Si2CGe (P3m1) was studied in LDA, where its lowest Γ-point phonon frequency excluding acoustic modes (imaginary reported as negative) equals 115.2 cm-1.